Relaxed structures from a DFT study of Rh on Zr's site in HfZrO4 (P21)

They can include metastable forms and reference structures, such as a clean host or a free molecule. Learned potentials proposed many of the starting structures, and made any amorphous part.

A periodic cell (Hf16O64RhZr15, charge -1), relaxed in r2SCAN with forces of up to 0.23 eV/Å left:
96
Lattice="-0.0046 0 10.5321 10.0993 0 5.2652 -0.0023 10.1551 5.266" pbc="T T T"
O 2.161 0.518 1.964
Rh 1.256 2.309 2.211
O 2.843 3.206 3.292
O 0.215 1.35 3.805
O 5.265 1.263 3.862
O 0.185 6.405 3.857
O 2.891 0.7 4.579
O 7.92 0.751 4.579
O 2.839 5.808 4.57
Hf 3.818 2.53 5.047
Hf 1.179 0.039 5.408
Hf 6.231 0.01 5.445
Hf 1.148 5.088 5.446
O 2.192 8.322 5.941
O 2.182 3.28 5.962
O 7.248 3.295 5.961
O 9.926 1.268 6.443
O 4.845 1.279 6.457
O 4.85 6.352 6.458
O 4.854 3.822 6.662
O 2.156 0.71 7.189
O 7.217 0.726 7.183
O 2.142 5.791 7.215
O 7.197 5.772 7.193
Zr 6.215 2.563 7.72
Zr 1.183 7.644 7.73
Zr 6.256 7.596 7.743
Zr 1.19 2.558 7.751
Zr 3.871 0.013 8.052
Zr 8.943 0.052 8.066
Zr 3.853 5.091 8.064
Zr 8.952 5.056 8.088
Zr 3.914 10.133 8.084
O 2.905 3.241 8.605
O 7.899 3.239 8.608
O 2.916 8.272 8.601
O 7.941 8.37 8.604
O 0.184 1.296 9.126
O 5.246 1.268 9.13
O 5.209 6.347 9.12
O 0.183 6.374 9.139
O 5.247 3.818 9.328
O 0.2 8.925 9.321
O 0.177 3.834 9.371
O 5.25 8.877 9.352
O 10.095 3.963 9.515
O 2.86 0.741 9.836
O 7.925 0.715 9.831
O 7.854 5.893 9.818
O 2.848 5.779 9.861
Hf 3.9 2.543 10.361
Hf 8.93 2.561 10.357
Hf 3.864 7.601 10.373
Hf 8.921 7.637 10.355
Hf 6.224 5.092 10.696
Hf 1.156 5.068 10.752
O 2.2 3.244 11.192
O 7.256 3.303 11.241
O 2.191 8.374 11.214
O 7.245 8.366 11.238
O 4.851 1.264 11.735
O 9.915 1.291 11.713
O 4.859 6.347 11.722
O 9.884 6.364 11.736
O 4.869 3.806 11.922
O 4.869 8.888 11.947
O 9.908 8.9 11.92
O 9.931 3.815 12.034
O 7.215 0.732 12.443
O 2.153 5.832 12.452
O 7.204 5.785 12.46
Zr 6.231 2.563 13
Zr 6.232 7.613 13.007
Zr 1.169 7.657 12.987
Zr 8.92 0.039 13.324
Zr 3.795 5.026 13.324
Zr 8.918 5.104 13.345
O 7.922 3.263 13.897
O 2.886 8.339 13.869
O 7.947 8.33 13.871
O 5.208 6.331 14.382
O 5.203 3.798 14.594
O 0.193 8.921 14.582
O 5.245 8.884 14.602
O 7.884 5.837 15.105
Hf 8.93 2.57 15.647
Hf 3.875 7.598 15.609
Hf 8.929 7.637 15.621
Hf 1.189 10.14 15.949
Hf 6.204 5.079 15.966
Hf 6.231 10.147 15.968
O 7.252 8.357 16.501
O 9.886 6.368 17.004
O 9.939 3.823 17.248
O 4.885 8.875 17.207
O 9.908 8.915 17.185

A periodic cell (Hf16O64RhZr15, charge +1, atomic moments summing to 1.9 μB), relaxed in r2SCAN with forces of up to 0.20 eV/Å left:
96
Lattice="-0.0046 0 10.5321 10.0993 0 5.2652 -0.0023 10.1551 5.266" pbc="T T T"
O 2.159 0.623 1.941
Rh 1.257 2.368 2.22
O 2.596 3.128 3.27
O 0.24 1.409 3.761
O 5.257 1.267 3.864
O 0.182 6.4 3.871
O 2.839 5.802 4.546
O 2.895 0.708 4.564
O 7.933 0.745 4.569
Hf 3.858 2.485 5.146
Hf 1.202 0.017 5.415
Hf 1.15 5.106 5.455
O 2.2 3.294 5.941
O 7.256 3.302 5.964
O 2.214 8.367 5.964
O 9.988 1.307 6.433
O 4.868 1.266 6.462
O 4.849 6.336 6.457
O 4.859 3.797 6.68
O 2.188 0.727 7.17
O 7.246 0.735 7.166
O 2.15 5.808 7.211
O 7.19 5.759 7.187
Zr 1.184 2.547 7.745
Zr 6.239 2.561 7.738
Zr 1.176 7.646 7.733
Zr 6.264 7.585 7.742
Zr 8.949 0.054 8.066
Zr 3.852 5.09 8.068
Zr 8.935 5.067 8.121
Zr 3.926 10.12 8.078
O 2.878 3.254 8.635
O 7.905 3.252 8.624
O 2.903 8.303 8.612
O 7.942 8.364 8.607
O 0.177 1.282 9.097
O 5.249 1.267 9.125
O 5.204 6.35 9.132
O 0.187 6.375 9.148
O 5.246 3.813 9.335
O 0.205 8.941 9.318
O 5.253 8.882 9.34
O 0.148 3.825 9.392
O 10.093 3.969 9.533
O 2.866 0.724 9.817
O 7.944 0.73 9.823
O 7.846 5.893 9.818
O 2.843 5.791 9.863
Hf 3.923 2.511 10.335
Hf 8.916 2.572 10.385
Hf 3.87 7.614 10.367
Hf 8.93 7.643 10.356
Hf 1.151 5.088 10.718
Hf 6.217 5.1 10.693
Hf 6.247 10.15 10.7
O 2.137 3.161 11.184
O 7.219 3.314 11.244
O 2.203 8.37 11.229
O 7.254 8.366 11.239
O 4.858 1.251 11.728
O 9.934 1.276 11.687
O 4.841 6.349 11.749
O 9.878 6.373 11.748
O 4.775 3.79 11.938
O 4.885 8.886 11.939
O 9.918 8.923 11.907
O 9.923 3.809 12.042
O 7.225 0.754 12.438
O 2.152 5.781 12.444
O 7.189 5.786 12.457
Zr 6.204 2.556 12.99
Zr 1.177 7.625 12.993
Zr 6.261 7.635 13.01
Zr 8.92 0.015 13.294
Zr 3.862 5.145 13.311
Zr 3.875 10.142 13.321
Zr 8.903 5.109 13.351
O 7.874 3.282 13.906
O 2.895 8.31 13.873
O 7.961 8.351 13.876
O 5.23 6.351 14.393
O 5.079 3.798 14.587
O 0.204 8.907 14.568
O 5.251 8.885 14.606
O 7.874 5.852 15.101
Hf 8.894 2.545 15.613
Hf 3.888 7.609 15.632
Hf 8.935 7.638 15.627
Hf 1.192 10.125 15.907
Hf 6.206 5.071 15.969
Hf 6.253 10.143 15.966
O 7.269 8.37 16.51
O 9.876 6.327 17.005
O 4.895 8.866 17.206
O 9.926 8.889 17.184
O 10.012 3.78 17.318

A periodic cell (Hf16O64RhZr15, charge +3, atomic moments summing to 1.8 μB), relaxed in r2SCAN with forces of up to 0.19 eV/Å left:
96
Lattice="-0.0046 0 10.5321 10.0993 0 5.2652 -0.0023 10.1551 5.266" pbc="T T T"
O 2.129 0.878 1.955
Rh 1.155 2.485 2.397
O 2.678 3.123 3.318
O 0.236 1.356 3.795
O 5.25 1.261 3.869
O 0.168 6.337 3.873
O 0.24 3.793 3.991
O 2.83 5.828 4.524
O 2.882 0.697 4.569
O 7.935 0.729 4.578
Hf 3.895 2.471 5.149
Hf 1.181 5.105 5.433
O 2.225 3.303 5.93
O 7.271 3.311 5.971
O 2.241 8.462 6.014
O 4.874 1.261 6.478
O 9.952 1.341 6.497
O 4.846 6.341 6.456
O 4.867 3.791 6.677
O 2.19 0.74 7.189
O 7.227 0.728 7.181
O 2.168 5.812 7.159
O 7.191 5.779 7.168
Zr 1.162 2.538 7.727
Zr 6.235 2.554 7.748
Zr 1.178 7.643 7.738
Zr 6.241 7.606 7.731
Zr 8.913 0.015 8.067
Zr 3.869 5.088 8.06
Zr 8.889 5.091 8.076
Zr 3.912 10.137 8.082
O 7.943 3.259 8.622
O 2.886 8.344 8.622
O 7.942 8.316 8.616
O 2.84 3.268 8.651
O 0.17 1.268 9.103
O 5.231 1.274 9.146
O 5.227 6.348 9.134
O 0.185 6.367 9.13
O 0.154 3.818 9.343
O 5.232 3.806 9.33
O 0.193 8.929 9.335
O 5.246 8.893 9.328
O 7.945 0.747 9.833
O 2.842 5.823 9.826
O 7.895 5.811 9.824
O 2.833 0.758 9.859
Hf 3.889 2.524 10.358
Hf 8.929 2.55 10.358
Hf 3.88 7.623 10.365
Hf 8.929 7.622 10.368
Hf 6.242 0.001 10.705
Hf 1.178 5.092 10.68
Hf 6.213 5.079 10.693
Hf 1.214 10.124 10.718
Hf 6.241 10.144 10.707
O 7.228 3.275 11.223
O 7.257 8.361 11.242
O 2.144 3.258 11.302
O 2.214 8.354 11.258
O 4.839 1.258 11.743
O 9.928 1.254 11.691
O 4.839 6.347 11.743
O 9.907 6.372 11.738
O 4.804 3.797 11.937
O 9.914 3.816 11.898
O 4.879 8.887 11.944
O 9.921 8.93 11.923
O 2.159 5.787 12.427
O 7.199 5.786 12.435
O 7.212 0.727 12.456
Zr 6.211 2.546 12.985
Zr 1.195 7.597 13.014
Zr 6.24 7.624 13.014
Zr 3.872 5.142 13.301
Zr 8.906 5.107 13.328
Zr 3.875 10.145 13.342
O 7.893 3.273 13.878
O 2.878 8.335 13.902
O 7.945 8.341 13.882
O 5.222 6.35 14.39
O 5.101 3.795 14.586
O 0.199 8.883 14.599
O 5.245 8.886 14.615
O 7.87 5.842 15.074
Hf 8.882 2.53 15.584
Hf 3.88 7.63 15.644
Hf 8.931 7.617 15.628
Hf 1.147 10.152 15.923
Hf 6.198 5.075 15.952
O 7.275 8.383 16.512
O 9.87 6.279 16.987
O 9.935 8.848 17.209
O 4.888 8.884 17.207
O 9.979 3.746 17.26
Zr 8.909 10.134 18.561

A periodic cell (Hf16O64RhZr15, charge -3), relaxed in r2SCAN with forces of up to 0.17 eV/Å left:
96
Lattice="-0.0046 0 10.5321 10.0993 0 5.2652 -0.0023 10.1551 5.266" pbc="T T T"
O 2.119 0.26 1.954
Rh 1.242 3.486 2.456
O 3.002 3.23 3.372
O 5.252 1.27 3.893
O 0.237 6.405 3.855
O 0.111 1.251 3.98
O 0.122 3.868 4.178
O 7.859 0.715 4.541
O 2.868 5.797 4.543
O 2.874 0.734 4.596
Hf 3.881 2.535 5.085
Hf 1.133 0.099 5.399
Hf 1.181 5.109 5.433
O 7.195 3.22 5.94
O 2.133 8.176 5.879
O 2.2 3.282 5.964
O 9.799 1.183 6.403
O 4.862 6.331 6.444
O 4.834 1.259 6.491
O 4.868 3.802 6.674
O 2.13 0.74 7.204
O 7.188 0.692 7.205
O 2.148 5.752 7.2
O 7.227 5.778 7.18
Zr 6.246 2.529 7.732
Zr 1.177 2.584 7.747
Zr 6.232 7.603 7.74
Zr 1.207 7.66 7.715
Zr 3.841 0.034 8.076
Zr 9 0.086 8.055
Zr 3.869 5.081 8.062
Zr 8.988 5.073 8.068
Zr 3.824 10.127 8.105
O 2.917 3.232 8.611
O 7.93 3.26 8.606
O 2.944 8.209 8.614
O 7.939 8.321 8.595
O 0.164 1.309 9.131
O 5.205 1.274 9.147
O 5.242 6.324 9.101
O 0.18 6.378 9.129
O 0.242 3.835 9.309
O 5.255 3.806 9.339
O 0.215 8.897 9.308
O 5.224 8.859 9.379
O 7.828 0.759 9.822
O 2.851 5.79 9.796
O 7.918 5.844 9.823
O 2.819 0.779 9.862
Hf 8.931 2.518 10.351
Hf 3.879 2.55 10.383
Hf 3.818 7.564 10.426
Hf 8.94 7.635 10.359
Hf 6.197 0.001 10.713
Hf 6.263 5.069 10.69
Hf 6.203 10.145 10.72
Hf 1.146 0.017 10.762
Hf 1.176 5.093 10.752
O 7.25 3.268 11.247
O 2.264 3.393 11.232
O 7.25 8.35 11.224
O 2.188 8.491 11.191
O 4.961 6.348 11.675
O 9.901 6.351 11.729
O 4.818 1.268 11.756
O 9.86 1.317 11.799
O 4.897 3.813 11.935
O 9.887 8.851 11.927
O 9.924 3.832 11.956
O 4.856 8.874 11.981
O 2.382 6.162 12.272
O 7.175 0.697 12.457
O 7.248 5.778 12.459
Zr 6.226 2.553 13.025
Zr 6.244 7.613 13.003
Zr 1.181 7.725 12.957
Zr 8.899 0.044 13.346
Zr 3.768 5.027 13.303
Zr 8.949 5.093 13.334
O 7.957 3.246 13.873
O 7.949 8.334 13.874
O 2.874 8.397 13.895
O 5.211 6.345 14.362
O 5.284 3.811 14.596
O 0.164 8.941 14.588
O 5.24 8.894 14.606
O 7.902 5.829 15.105
Hf 8.945 2.526 15.64
Hf 3.875 7.597 15.604
Hf 8.928 7.646 15.603
Hf 6.236 5.061 15.965
O 7.236 8.351 16.49
O 9.709 3.864 17.04
O 9.946 6.414 17.022
O 4.844 8.86 17.206
O 9.881 8.947 17.161

A periodic cell (Hf16O64RhZr15, charge -2, atomic moments summing to 1 μB), relaxed in r2SCAN:
96
Lattice="-0.0046 0 10.5321 10.0993 0 5.2652 -0.0023 10.1551 5.266" pbc="T T T"
O 2.091 0.151 1.992
Rh 1.378 2.294 2.309
O 2.927 3.2 3.336
O 0.247 1.335 3.897
O 5.274 1.278 3.89
O 0.193 6.417 3.857
O 0.034 3.963 4.194
O 2.906 0.687 4.597
O 7.921 0.731 4.585
O 2.861 5.773 4.565
Hf 3.853 2.539 5.073
Hf 1.168 0.062 5.422
Hf 1.152 5.108 5.436
Hf 6.231 0.014 5.452
O 7.182 3.233 5.935
O 2.122 8.182 5.852
O 2.177 3.271 5.959
O 4.843 1.27 6.487
O 9.939 1.306 6.48
O 4.855 6.342 6.454
O 4.842 3.818 6.673
O 2.146 0.707 7.209
O 7.219 0.711 7.197
O 2.13 5.768 7.222
O 7.202 5.769 7.189
Zr 1.182 2.581 7.743
Zr 6.216 2.556 7.727
Zr 6.246 7.598 7.732
Zr 1.205 7.693 7.698
Zr 3.868 0.018 8.072
Zr 8.982 0.092 8.07
Zr 3.843 5.094 8.077
Zr 8.966 5.061 8.06
Zr 3.884 10.111 8.097
O 2.915 3.222 8.607
O 7.916 3.238 8.595
O 2.964 8.183 8.596
O 7.939 8.358 8.589
O 0.178 1.315 9.143
O 5.227 6.343 9.122
O 0.185 6.4 9.129
O 5.24 1.268 9.152
O 0.229 3.844 9.296
O 5.243 3.816 9.342
O 0.21 8.935 9.31
O 5.247 8.886 9.345
O 7.923 0.732 9.837
O 7.867 5.876 9.816
O 2.847 0.742 9.877
O 2.859 5.769 9.867
Hf 8.916 7.641 10.346
Hf 3.866 2.558 10.391
Hf 8.95 2.578 10.351
Hf 3.867 7.59 10.382
Hf 6.222 0.006 10.704
Hf 1.134 5.087 10.746
Hf 6.234 5.086 10.696
O 2.213 3.331 11.227
O 7.261 3.293 11.239
O 7.221 8.345 11.217
O 2.19 8.376 11.206
O 4.865 6.339 11.722
O 9.883 6.375 11.735
O 4.821 1.26 11.76
O 9.896 1.316 11.751
O 4.887 3.803 11.935
O 9.852 8.904 11.893
O 9.918 3.834 11.982
O 4.867 8.889 11.954
O 7.194 0.724 12.454
O 2.143 5.842 12.46
O 7.214 5.79 12.459
Zr 6.232 2.562 13.018
Zr 6.241 7.622 13.007
Zr 1.163 7.682 12.982
Zr 8.915 0.055 13.339
Zr 3.798 5.024 13.319
Zr 8.938 5.123 13.334
O 7.938 3.275 13.892
O 2.901 8.338 13.855
O 7.948 8.352 13.861
O 5.21 6.337 14.375
O 5.232 3.816 14.598
O 0.183 8.937 14.568
O 5.248 8.889 14.602
O 7.888 5.851 15.1
Hf 8.949 2.596 15.648
Hf 3.873 7.583 15.602
Hf 8.932 7.66 15.605
Hf 6.22 5.069 15.967
Hf 1.158 10.146 15.977
O 7.246 8.364 16.493
O 9.72 3.954 17.031
O 9.912 6.442 17.008
O 4.864 8.865 17.193
O 9.905 8.954 17.174

A periodic cell (Hf16O64RhZr15, atomic moments summing to 1 μB), relaxed in r2SCAN with forces of up to 0.12 eV/Å left:
96
Lattice="-0.0046 0 10.5321 10.0993 0 5.2652 -0.0023 10.1551 5.266" pbc="T T T"
O 2.175 0.66 1.926
Rh 1.255 2.37 2.259
O 2.749 3.187 3.281
O 0.231 1.369 3.797
O 5.257 1.259 3.857
O 0.179 6.396 3.862
O 0.02 3.945 4.237
O 2.885 0.703 4.563
O 7.925 0.746 4.577
O 2.834 5.806 4.556
Hf 3.821 2.513 5.084
Hf 1.187 0.025 5.412
Hf 6.232 0.002 5.439
Hf 1.152 5.095 5.449
O 2.192 3.29 5.969
O 7.263 3.305 5.967
O 2.212 8.373 5.965
O 4.85 1.275 6.452
O 9.961 1.29 6.459
O 4.848 6.345 6.453
O 4.857 3.809 6.669
O 2.17 0.719 7.177
O 7.228 0.729 7.173
O 2.151 5.808 7.207
O 7.192 5.764 7.188
Zr 6.224 2.559 7.728
Zr 1.176 7.64 7.733
Zr 6.256 7.592 7.737
Zr 1.187 2.551 7.75
Zr 3.872 0.003 8.054
Zr 8.942 0.049 8.067
Zr 3.855 5.088 8.062
Zr 8.935 5.06 8.103
Zr 3.917 10.132 8.075
O 7.905 3.242 8.617
O 2.884 3.255 8.631
O 2.899 8.308 8.607
O 7.939 8.358 8.605
O 0.179 1.284 9.116
O 5.247 1.265 9.125
O 5.208 6.349 9.123
O 0.182 6.37 9.139
O 5.242 3.812 9.331
O 0.197 8.927 9.321
O 5.248 8.88 9.342
O 0.16 3.825 9.386
O 2.857 0.741 9.823
O 7.935 0.722 9.828
O 7.859 5.879 9.817
O 2.844 5.798 9.853
Hf 3.902 2.53 10.36
Hf 8.928 2.56 10.371
Hf 3.867 7.61 10.369
Hf 8.922 7.636 10.357
Hf 1.169 5.069 10.734
Hf 6.219 5.088 10.695
O 2.203 3.246 11.223
O 7.25 3.304 11.242
O 2.196 8.373 11.222
O 7.246 8.364 11.236
O 4.859 1.258 11.728
O 9.919 1.277 11.708
O 4.846 6.343 11.731
O 9.884 6.367 11.738
O 4.858 3.803 11.929
O 4.873 8.885 11.942
O 9.916 8.913 11.916
O 9.927 3.812 12.028
O 7.219 0.732 12.441
O 2.155 5.821 12.447
O 7.201 5.786 12.453
Zr 6.225 2.554 12.994
Zr 1.173 7.636 12.99
Zr 6.242 7.617 13.008
Zr 8.919 0.019 13.31
Zr 3.822 5.065 13.305
Zr 8.909 5.101 13.348
O 7.904 3.264 13.902
O 2.88 8.333 13.877
O 7.949 8.336 13.873
O 5.208 6.331 14.379
O 5.149 3.79 14.593
O 0.194 8.91 14.579
O 5.244 8.879 14.603
O 7.872 5.842 15.097
Hf 8.913 2.547 15.634
Hf 3.875 7.602 15.618
Hf 8.929 7.628 15.622
Hf 1.182 10.14 15.924
Hf 6.199 5.073 15.962
Hf 6.239 10.144 15.962
O 7.259 8.36 16.501
O 9.875 6.325 16.999
O 4.888 8.873 17.205
O 9.914 8.891 17.185
O 10.004 3.776 17.298

A periodic cell (Hf16O64RhZr15, charge +2, atomic moments summing to 2.8 μB), relaxed in r2SCAN with forces of up to 0.13 eV/Å left:
96
Lattice="-0.0046 0 10.5321 10.0993 0 5.2652 -0.0023 10.1551 5.266" pbc="T T T"
O 2.18 0.711 1.928
Rh 1.244 2.357 2.205
O 2.58 3.146 3.259
O 0.236 1.456 3.686
O 5.261 1.264 3.87
O 0.18 6.395 3.88
O 2.875 0.718 4.537
O 2.83 5.808 4.541
O 7.926 0.731 4.553
Hf 3.862 2.484 5.157
Hf 1.147 5.107 5.465
O 2.204 3.297 5.938
O 7.266 3.306 5.967
O 2.223 8.388 5.977
O 9.998 1.298 6.393
O 4.865 1.262 6.465
O 4.85 6.333 6.456
O 4.859 3.794 6.676
O 2.204 0.728 7.178
O 7.244 0.749 7.156
O 2.154 5.82 7.211
O 7.188 5.756 7.187
Zr 1.187 2.539 7.744
Zr 6.238 2.57 7.735
Zr 1.181 7.646 7.736
Zr 6.271 7.573 7.741
Zr 8.922 0.04 8.05
Zr 3.854 5.091 8.062
Zr 8.927 5.072 8.14
Zr 3.971 10.107 8.09
O 2.871 3.264 8.645
O 7.913 3.251 8.621
O 2.898 8.329 8.617
O 7.941 8.354 8.607
O 0.163 1.266 9.061
O 5.25 1.267 9.13
O 5.199 6.35 9.134
O 0.193 6.381 9.156
O 5.252 3.814 9.327
O 5.255 8.882 9.342
O 0.211 8.971 9.314
O 0.132 3.818 9.428
O 10.078 3.973 9.559
O 2.854 0.741 9.837
O 7.953 0.733 9.813
O 7.84 5.895 9.818
O 2.838 5.8 9.859
Hf 3.938 2.513 10.324
Hf 8.902 2.58 10.397
Hf 3.874 7.607 10.366
Hf 8.921 7.637 10.362
Hf 1.153 5.096 10.711
Hf 6.211 5.103 10.696
Hf 1.228 10.137 10.71
Hf 6.246 10.144 10.707
O 2.139 3.162 11.197
O 7.21 3.314 11.242
O 2.213 8.361 11.243
O 7.258 8.373 11.249
O 9.953 1.263 11.648
O 4.851 1.246 11.736
O 4.84 6.351 11.753
O 9.875 6.374 11.757
O 4.762 3.788 11.932
O 4.886 8.883 11.945
O 9.931 8.929 11.908
O 9.922 3.799 12.065
O 7.226 0.767 12.428
O 2.152 5.775 12.441
O 7.188 5.783 12.457
Zr 6.196 2.561 12.987
Zr 1.181 7.606 13.004
Zr 6.261 7.626 13.016
Zr 3.865 5.155 13.314
Zr 3.885 10.133 13.327
Zr 8.901 5.111 13.356
O 7.863 3.285 13.901
O 2.885 8.324 13.886
O 7.966 8.352 13.876
O 5.228 6.349 14.397
O 5.065 3.794 14.584
O 0.192 8.894 14.562
O 5.253 8.882 14.61
O 7.869 5.862 15.098
Hf 8.861 2.517 15.579
Hf 3.886 7.607 15.637
Hf 8.938 7.634 15.629
Hf 1.174 10.098 15.866
Hf 6.206 5.072 15.967
Hf 6.261 10.14 15.966
O 7.283 8.381 16.516
O 9.87 6.305 17.008
O 4.907 8.861 17.211
O 9.938 8.868 17.188
O 10.058 3.759 17.391
Zr 8.908 10.15 18.536

A periodic cell (Hf16O64RhZr15, charge -5), relaxed in r2SCAN with forces of up to 0.19 eV/Å left:
96
Lattice="-0.0046 0 10.5321 10.0993 0 5.2652 -0.0023 10.1551 5.266" pbc="T T T"
O 1.799 0.01 2.208
Zr 3.777 0.04 2.736
O 2.871 3.384 3.517
O 0.181 6.419 3.834
O 5.211 1.287 3.86
O 0.131 1.263 4.003
O 0.025 3.966 4.218
O 7.828 0.774 4.515
O 2.883 0.713 4.604
O 2.854 5.826 4.565
Hf 3.855 2.558 5.056
Hf 6.209 0.016 5.433
Hf 1.132 0.083 5.393
Hf 1.194 5.08 5.432
O 2.139 8.206 5.86
O 7.217 3.244 5.977
O 2.198 3.275 6.034
O 9.648 1.166 6.441
O 4.856 6.339 6.441
O 4.833 1.27 6.473
O 4.847 3.808 6.693
O 2.118 0.699 7.206
O 7.14 0.656 7.214
O 2.154 5.761 7.22
O 7.206 5.767 7.204
Zr 6.207 7.622 7.726
Zr 1.212 7.704 7.693
Zr 6.208 2.528 7.759
Zr 1.176 2.574 7.778
Zr 8.987 0.081 8.06
Zr 8.971 5.04 8.058
Zr 3.844 5.058 8.117
O 7.92 3.228 8.596
O 2.976 8.216 8.566
O 7.933 8.334 8.579
O 2.895 3.181 8.681
O 5.205 1.244 9.121
O 5.218 6.34 9.094
O 0.165 6.401 9.108
O 0.17 1.33 9.181
O 0.287 3.857 9.345
O 0.183 8.891 9.313
O 5.253 8.901 9.305
O 5.254 3.804 9.36
O 2.901 0.521 9.807
O 7.852 0.756 9.803
O 7.866 5.849 9.828
O 2.818 5.882 9.805
Hf 8.977 2.549 10.344
Hf 3.864 7.624 10.342
Hf 8.92 7.618 10.337
Hf 3.759 2.373 10.484
Hf 6.233 5.029 10.707
Hf 1.148 0.048 10.803
Hf 1.163 5.151 10.777
O 7.216 8.346 11.191
O 2.173 8.407 11.178
O 7.319 3.286 11.261
O 2.548 3.796 11.369
O 5.007 1.234 11.706
O 4.883 6.331 11.655
O 9.916 6.338 11.705
O 9.882 1.329 11.813
O 9.824 8.823 11.885
O 4.847 8.867 11.906
O 5.023 3.791 12.041
O 9.949 3.827 12.011
Rh 2.09 2.007 12.314
O 7.246 0.665 12.43
O 7.251 5.804 12.459
O 2.138 5.997 12.471
Zr 6.297 2.517 13.048
Zr 6.221 7.598 12.974
Zr 1.144 7.737 12.982
Zr 3.731 4.966 13.253
Zr 8.953 5.107 13.33
Zr 3.858 10.152 13.295
Zr 8.925 0.06 13.367
O 2.912 8.304 13.815
O 8.001 3.269 13.906
O 7.92 8.323 13.86
O 5.208 6.316 14.342
O 5.263 8.862 14.55
O 5.303 3.788 14.634
O 0.165 8.951 14.565
O 7.898 5.816 15.111
Hf 3.867 7.591 15.569
Hf 8.915 7.644 15.594
Hf 8.991 2.6 15.709
Hf 6.234 10.127 15.929
Hf 6.217 5.064 15.973
O 7.216 8.314 16.477
O 9.888 6.455 17.011
O 9.819 3.934 17.072
O 9.866 8.971 17.144
O 4.82 8.872 17.156

A periodic cell (Hf16O64RhZr15, charge -4, atomic moments summing to 1 μB), relaxed in r2SCAN with forces of up to 0.18 eV/Å left:
96
Lattice="-0.0046 0 10.5321 10.0993 0 5.2652 -0.0023 10.1551 5.266" pbc="T T T"
O 1.878 0.029 2.105
Zr 3.813 0.012 2.765
O 2.923 3.341 3.442
O 0.181 6.413 3.837
O 5.235 1.285 3.875
O 0.145 1.261 3.991
O 0.034 3.956 4.207
O 7.859 0.757 4.535
O 2.888 0.704 4.605
O 2.859 5.793 4.555
Hf 3.87 2.557 5.061
Hf 6.215 0.015 5.439
Hf 1.136 0.081 5.401
Hf 1.179 5.085 5.428
O 2.112 8.169 5.844
O 7.217 3.242 5.972
O 2.199 3.269 6.003
O 9.779 1.188 6.425
O 4.853 6.33 6.442
O 4.838 1.267 6.477
O 4.851 3.803 6.698
O 2.124 0.699 7.215
O 7.181 0.681 7.198
O 2.147 5.753 7.217
O 7.207 5.765 7.204
Zr 6.211 7.609 7.725
Zr 1.206 7.688 7.695
Zr 6.212 2.528 7.758
Zr 1.181 2.576 7.765
Zr 3.856 0.008 8.054
Zr 9.001 0.092 8.059
Zr 8.977 5.034 8.054
Zr 3.84 5.061 8.113
O 7.917 3.231 8.599
O 2.965 8.215 8.571
O 7.925 8.336 8.58
O 2.897 3.183 8.676
O 5.202 1.25 9.132
O 5.219 6.339 9.102
O 0.163 6.394 9.11
O 0.186 1.311 9.169
O 0.278 3.843 9.338
O 0.195 8.896 9.302
O 5.242 8.902 9.315
O 5.24 3.802 9.374
O 7.857 0.751 9.805
O 7.864 5.845 9.824
O 2.817 5.877 9.805
O 2.864 0.604 9.871
Hf 8.975 2.549 10.341
Hf 3.855 7.619 10.35
Hf 8.899 7.603 10.339
Hf 3.788 2.44 10.493
Hf 6.233 5.037 10.706
Hf 1.142 5.158 10.761
O 7.204 8.34 11.194
O 2.172 8.405 11.185
O 7.312 3.287 11.261
O 2.505 3.777 11.343
O 4.964 1.226 11.721
O 4.872 6.328 11.67
O 9.9 6.337 11.712
O 9.882 1.327 11.807
O 9.818 8.827 11.884
O 4.844 8.876 11.929
O 4.999 3.786 12.021
O 9.948 3.828 12.001
O 7.229 0.677 12.437
Rh 2.081 2.069 12.476
O 7.239 5.802 12.459
O 2.143 5.993 12.462
Zr 6.286 2.529 13.046
Zr 6.224 7.609 12.986
Zr 1.142 7.723 12.974
Zr 3.753 5.005 13.253
Zr 8.944 5.102 13.328
Zr 8.911 0.059 13.353
O 2.889 8.335 13.843
O 7.996 3.26 13.904
O 7.922 8.34 13.859
O 5.201 6.328 14.343
O 5.301 3.8 14.63
O 0.15 8.932 14.566
O 5.247 8.869 14.567
O 7.892 5.827 15.104
Hf 3.865 7.576 15.579
Hf 8.911 7.651 15.59
Hf 8.986 2.594 15.702
Hf 6.227 10.132 15.935
Hf 6.223 5.061 15.977
Hf 1.109 10.127 15.996
O 7.217 8.323 16.478
O 9.883 6.457 17.008
O 9.808 3.935 17.059
O 9.868 8.969 17.148
O 4.82 8.859 17.164
